{"compound": "CsKIn2O2", "space_group": "Cm", "system": "+3.6% shear strain between [001] and [010]", "method": "DFT (PBEsol)", "lowest zone-center optical phonon frequency (negative if imaginary) [cm^-1]": 54.71}
{"compound": "ordered SnS₀.₂₅Se₀.₅Te₀.₂₅", "space_group": "R3m", "system": "lattice fixed to that of Pb₄SSe₂Te", "method": "HSE06 hybrid DFT", "theoretical direct band gap [eV]": 0.514}
{"compound": "BaAu₂O₂", "space_group": "I4₁/amd", "method": "r²SCAN+D3(BJ)-ATM", "heat of formation [eV atom⁻¹]": -1.3}
{"compound": "ordered SnCdS₀.₅Se₁.₅", "space_group": "R3m", "system": "lattice fixed to that of Sn₂Ge₂SSe₃", "method": "HSE06 hybrid DFT", "theoretical band gap [eV]": 0.4}